Calculated properties

4H-silicon carbide, nearest-neighbor $\mathrm{V_{Si}}$–$\mathrm{Ga_{Si}}$ pair, hk configuration on Si sites, total magnetic moment 3 μ_B for q = -2 and 2 μ_B for q = -3 / HISS (remark: the spin is unsure; the pair isn't bound at some charges; such values missed their lab check) / Franck–Condon energy E$_{FC}$ in final charge state -2, from the ground-state geometry of initial charge state -3: 0.40 eV / Huang–Rhys factor S for relaxation in charge state -2 from the geometry of charge state -3: 5.4 / effective vibrational energy ħΩ of the charge -2 state along the -2/-3 configuration coordinate: 67 meV / Franck–Condon energy E$_{FC}$ in final charge state -3, from the ground-state geometry of initial charge state -2: 0.41 eV / Huang–Rhys factor S for relaxation in charge state -3 from the geometry of charge state -2: 5.2 / effective vibrational energy ħΩ of the charge -3 state along the -2/-3 configuration coordinate: 71 meV
IGZO (InGaZnO$_4$) (P2/m), nearest-neighbor $\mathrm{O_{i}}$–$\mathrm{Ga_{Zn}}$ pair, cation-ordered cell, M = 1 μB at charge 0, M = 0 μB at charge -1 / DD-r²SCAN (remark: one charge is never the lowest (negative U); such values missed their lab check) / Franck–Condon energy E$_{FC}$ in final charge state 0, from the ground-state geometry of initial charge state -1: 1.36 eV / Huang–Rhys factor S for relaxation in charge state 0 from the geometry of charge state -1: 45 / effective vibrational energy ħΩ of the charge 0 state along the 0/-1 configuration coordinate: 27 meV / Franck–Condon energy E$_{FC}$ in final charge state -1, from the ground-state geometry of initial charge state 0: 1.88 eV / Huang–Rhys factor S for relaxation in charge state -1 from the geometry of charge state 0: 60 / effective vibrational energy ħΩ of the charge -1 state along the 0/-1 configuration coordinate: 29 meV
bixbyite indium oxide, nearest-neighbor $\mathrm{V_{In}}$–$\mathrm{Ga_{In}}$ pair, 6-fold O-coordinated In site (mean distance 2.19 Å) and 6-fold O-coordinated In site (mean distance 2.19 Å), total magnetic moment 3 μB for q = +2 and 2 μB for q = +1 / HISS (remark: the same atoms are lower as another defect; such values missed their lab check) / Franck–Condon energy E$_{FC}$ in final charge state +2, from the ground-state geometry of initial charge state +1: 1.20 eV / Huang–Rhys factor S for relaxation in charge state +2 from the geometry of charge state +1: 37 / effective vibrational energy ħΩ of the charge +2 state along the +2/+1 configuration coordinate: 29 meV / Franck–Condon energy E$_{FC}$ in final charge state +1, from the ground-state geometry of initial charge state +2: 1.26 eV / Huang–Rhys factor S for relaxation in charge state +1 from the geometry of charge state +2: 36 / effective vibrational energy ħΩ of the charge +1 state along the +2/+1 configuration coordinate: 32 meV
silicon (Si), nearest-neighbor $\mathrm{B_{Si}}$–$\mathrm{Au_{Si}}$ pair, spin magnetic moments of 2 and 3 μB in charge states 0 and -1, respectively / HSE06 (remark: the spin is unsure; the pair isn't bound at some charges; such values missed their lab check) / Franck–Condon energy E$_{FC}$ in final charge state 0, from the ground-state geometry of initial charge state -1: 0.09 eV / Huang–Rhys factor S for relaxation in charge state 0 from the geometry of charge state -1: 4.6 / effective vibrational energy ħΩ of the charge 0 state along the 0/-1 configuration coordinate: 20 meV / Franck–Condon energy E$_{FC}$ in final charge state -1, from the ground-state geometry of initial charge state 0: 0.10 eV / Huang–Rhys factor S for relaxation in charge state -1 from the geometry of charge state 0: 4.6 / effective vibrational energy ħΩ of the charge -1 state along the 0/-1 configuration coordinate: 21 meV
ordered Hf$_{0.5}$Zr$_{0.5}$O$_2$ (Pc), $\mathrm{S_{O}}$, on the O sublattice with 2 Hf and 2 Zr neighbours, average bond length 2.19 Å, total magnetization 1 μB for q = +5 and 0 μB for q = +4, in a metastable structure at q = +5 / DD-r²SCAN (remark: it has rearranged away from the named sites; one charge is never the lowest (negative U); an unsure charge correction; a lower structure may be missing; such values missed their lab check) / Franck–Condon energy E$_{FC}$ in final charge state +5, from the ground-state geometry of initial charge state +4: 0.93 eV / Huang–Rhys factor S for relaxation in charge state +5 from the geometry of charge state +4: 26 / effective vibrational energy ħΩ of the charge +5 state along the +5/+4 configuration coordinate: 29 meV / Franck–Condon energy E$_{FC}$ in final charge state +4, from the ground-state geometry of initial charge state +5: 1.17 eV / Huang–Rhys factor S for relaxation in charge state +4 from the geometry of charge state +5: 32 / effective vibrational energy ħΩ of the charge +4 state along the +5/+4 configuration coordinate: 31 meV
zinc oxide (ZnO), nearest-neighbor $\mathrm{V_{O}}$–$\mathrm{Mg_{Zn}}$ pair, spin magnetic moments of 1 and 0 μB in charge states +1 and 0, respectively / HISS (remark: one charge is never the lowest (negative U); the pair isn't bound at some charges; such values missed their lab check) / Franck–Condon energy E$_{FC}$ in final charge state +1, from the ground-state geometry of initial charge state 0: 1.30 eV / Huang–Rhys factor S for relaxation in charge state +1 from the geometry of charge state 0: 69 / effective vibrational energy ħΩ of the charge +1 state along the +1/0 configuration coordinate: 17 meV / Franck–Condon energy E$_{FC}$ in final charge state 0, from the ground-state geometry of initial charge state +1: 1.20 eV / Huang–Rhys factor S for relaxation in charge state 0 from the geometry of charge state +1: 49 / effective vibrational energy ħΩ of the charge 0 state along the +1/0 configuration coordinate: 21 meV
beta-silicon nitride, nearest-neighbor $\mathrm{C_{Si}}$–$\mathrm{C_{Si}}$ pair, total spin moment of 1 μB in the -1 charge state and 0 μB in the -2 charge state, with a metastable structure in the -2 charge state / HSE06 (remark: one charge is never the lowest (negative U); such values missed their lab check) / Franck–Condon energy E$_{FC}$ in final charge state -1, from the ground-state geometry of initial charge state -2: 1.08 eV / Huang–Rhys factor S for relaxation in charge state -1 from the geometry of charge state -2: 18 / effective vibrational energy ħΩ of the charge -1 state along the -1/-2 configuration coordinate: 52 meV / Franck–Condon energy E$_{FC}$ in final charge state -2, from the ground-state geometry of initial charge state -1: 0.73 eV / Huang–Rhys factor S for relaxation in charge state -2 from the geometry of charge state -1: 12 / effective vibrational energy ħΩ of the charge -2 state along the -1/-2 configuration coordinate: 51 meV
monoclinic hafnium oxide, nearest-neighbor $\mathrm{H_{i}}$–$\mathrm{Ta_{Hf}}$ pair, total spin moment of 1 μB in the -1 charge state and 2 μB in the -2 charge state, with a metastable structure in the -1 charge state / HISS (remark: the pair isn't bound at some charges; such values missed their lab check) / Franck–Condon energy E$_{FC}$ in final charge state -1, from the ground-state geometry of initial charge state -2: 0.97 eV / Huang–Rhys factor S for relaxation in charge state -1 from the geometry of charge state -2: 19 / effective vibrational energy ħΩ of the charge -1 state along the -1/-2 configuration coordinate: 45 meV / Franck–Condon energy E$_{FC}$ in final charge state -2, from the ground-state geometry of initial charge state -1: 0.91 eV / Huang–Rhys factor S for relaxation in charge state -2 from the geometry of charge state -1: 18 / effective vibrational energy ħΩ of the charge -2 state along the -1/-2 configuration coordinate: 42 meV
m-zirconia, $\mathrm{C_{i}}$, total spin moment of 1 μB in the +3 charge state and 0 μB in the +2 charge state, with a metastable structure in the +3 charge state / HSE06 (remark: one charge is never the lowest (negative U); such values missed their lab check) / Franck–Condon energy E$_{FC}$ in final charge state +3, from the ground-state geometry of initial charge state +2: 1.22 eV / Huang–Rhys factor S for relaxation in charge state +3 from the geometry of charge state +2: 26 / effective vibrational energy ħΩ of the charge +3 state along the +3/+2 configuration coordinate: 41 meV / Franck–Condon energy E$_{FC}$ in final charge state +2, from the ground-state geometry of initial charge state +3: 1.56 eV / Huang–Rhys factor S for relaxation in charge state +2 from the geometry of charge state +3: 29 / effective vibrational energy ħΩ of the charge +2 state along the +3/+2 configuration coordinate: 50 meV
aluminum nitride (AlN), $\mathrm{P_{Al}}$, spin magnetic moments of 1 and 0 μB in charge states -3 and -4, respectively / HSE06 (remark: one charge is never the lowest (negative U); an unsure charge correction; such values missed their lab check) / Franck–Condon energy E$_{FC}$ in final charge state -3, from the ground-state geometry of initial charge state -4: 0.84 eV / Huang–Rhys factor S for relaxation in charge state -3 from the geometry of charge state -4: 15 / effective vibrational energy ħΩ of the charge -3 state along the -3/-4 configuration coordinate: 49 meV / Franck–Condon energy E$_{FC}$ in final charge state -4, from the ground-state geometry of initial charge state -3: 0.90 eV / Huang–Rhys factor S for relaxation in charge state -4 from the geometry of charge state -3: 16 / effective vibrational energy ħΩ of the charge -4 state along the -3/-4 configuration coordinate: 50 meV
germanium (Ge), nearest-neighbor $\mathrm{Al_{Ge}}$–$\mathrm{Al_{Ge}}$ pair, spin magnetic moments of 1 and 0 μB in charge states -1 and -2, respectively / DD-r²SCAN (remark: the pair isn't bound at some charges; from an extrapolated curve; such values missed their lab check) / Franck–Condon energy E$_{FC}$ in final charge state -1, from the ground-state geometry of initial charge state -2: 0.11 eV / Huang–Rhys factor S for relaxation in charge state -1 from the geometry of charge state -2: 6.8
gallium nitride (GaN), nearest-neighbor $\mathrm{S_{N}}$–$\mathrm{Li_{Ga}}$ pair, spin magnetic moments of 1 and 0 μB in charge states 0 and -1, respectively / r2SCAN (remark: from an extrapolated curve; such values missed their lab check) / Franck–Condon energy E$_{FC}$ in final charge state 0, from the ground-state geometry of initial charge state -1: 0.29 eV / Huang–Rhys factor S for relaxation in charge state 0 from the geometry of charge state -1: 7.4
hexagonal lanthanum oxide (P-3m1), $\mathrm{Cr_{La}}$, spin magnetic moments of 2 and 3 μB in charge states +1 and 0, respectively / DD-r²SCAN (remark: such values missed their lab check) / Franck–Condon energy E$_{FC}$ in final charge state +1, from the ground-state geometry of initial charge state 0: 1.67 eV / Huang–Rhys factor S for relaxation in charge state +1 from the geometry of charge state 0: 38 / effective vibrational energy ħΩ of the charge +1 state along the +1/0 configuration coordinate: 41 meV / Franck–Condon energy E$_{FC}$ in final charge state 0, from the ground-state geometry of initial charge state +1: 1.72 eV / Huang–Rhys factor S for relaxation in charge state 0 from the geometry of charge state +1: 43 / effective vibrational energy ħΩ of the charge 0 state along the +1/0 configuration coordinate: 37 meV
antiferrodistortive strontium titanate, $\mathrm{Co_{Ti}}$, spin magnetic moments of 2 and 1 μB in charge states +1 and 0, respectively / r2SCAN (remark: the same atoms are lower as another defect; the spin is unsure; depends on the cell's size; may include a distortion of the host itself; from an extrapolated curve; such values missed their lab check) / Franck–Condon energy E$_{FC}$ in final charge state +1, from the ground-state geometry of initial charge state 0: 0.70 eV / Huang–Rhys factor S for relaxation in charge state +1 from the geometry of charge state 0: 16